Compound & Method & Calculated widest gap near the Fermi level [eV] & Calculated gap between filled and empty levels [eV] \\
\hline
wurtzstannite Cu2ZnSnS4 & PBEsol & 0.611 & 0.038 \\